Computed values

HfZr3 in P63/mmc, -0.8% biaxial strain in the (0001) plane / DFT-PBEsol / strain normal to the (0001) plane 0.641 %
Ge3C2S2 in P3, +3% (0001) biaxial strain / DFT-r2SCAN / strain normal to the (0001) plane -0.165 %
AlBNP in P-6m2, -0.8% (0001) biaxial strain / PBE+D3(BJ) / strain normal to the (0001) plane 0.204 %
ordered Ga0.75Al0.25N in P3m1, -0.5% (0001) biaxial strain / DFT (LDA) / strain normal to the (0001) plane 0.254 %
Ag3AuI4 in P3m1, -1% biaxial strain in the (0001) plane / PBE+D3(BJ) / strain normal to the (0001) plane 0.697 %
MnBi2P2I2 in R-3m, -1% (0001) biaxial strain / rev-vdW-DF2 / strain normal to the (0001) plane 0.697 %
ordered AlP0.5As0.5 in R3m, +3.6% (0001) biaxial strain / DFT-PBEsol / strain normal to the (0001) plane -1.850 %
Te-I, +1.6% (0001) biaxial strain / PBE+D3(BJ) / strain normal to the (0001) plane -1.222 %
Ge2SbGaTe5 in P3m1, -1.2% biaxial strain in the (0001) plane / rev-vdW-DF2 / strain normal to the (0001) plane 1.297 %
Hf5C4N in R-3m, +2.4% (0001) biaxial strain / DFT-r2SCAN / strain normal to the (0001) plane -1.133 %
K2PtC2 in P-3m1, -2% (0001) biaxial strain / DFT-PBE / strain normal to the (0001) plane 0.130 %
Pb3Ge3WO12 in R3, +2% (0001) biaxial strain / DFT-PBEsol / strain normal to the (0001) plane -1.437 %